Computed values

SnAu2BaS4 in C2221 was studied in r2SCAN, where its formation energy equals -0.90 eV/atom. Within r2SCAN, Lu2Ca3Ge5 in Pbcm is found to have a formation energy of -0.78 eV/atom. VLiO2 in Cm was studied in r2SCAN+rVV10, where its formation energy equals -2.57 eV/atom. Within BEEF-vdW, Al7Cu16LaCa5 in I4mm is found to have a formation energy of -0.25 eV/atom. WCa2O5 in P21/c was studied in r2SCAN, where its formation energy equals -2.95 eV/atom. Hf8KC2N8 in Pm (no spin) was studied in r2SCAN, where its formation energy equals -1.63 eV/atom. Ta9Au2 in R-3m was studied in r2SCAN, where its formation energy equals 0.08 eV/atom. Ta2Mo16H3Te24 in P-1 was studied in r2SCAN, where its formation energy equals -0.30 eV/atom. Within r2SCAN+rVV10, GaIn6GdSe20 in P2 is found to have a formation energy of -0.54 eV/atom. Sn7Mg2Te10 in P4/mmm was studied in r2SCAN+rVV10, where its formation energy equals -0.36 eV/atom. Within r2SCAN, Ba2Sc8Co3Ir5 in I4/mmm is found to have a formation energy of -0.70 eV/atom. Within r2SCAN, Al5C3N in P63/mmc is found to have a formation energy of -0.49 eV/atom. Within r2SCAN+U+rVV10, Cu5O4Cl in P21/m is found to have a formation energy of -0.73 eV/atom. Within r2SCAN, Sc6Ba2C3Te6 in P-31m is found to have a formation energy of -1.00 eV/atom. InTlCl2 in P213 was studied in r2SCAN+rVV10, where its formation energy equals -1.10 eV/atom. Within r2SCAN, TaTiO4 in I41md is found to have a formation energy of -3.15 eV/atom.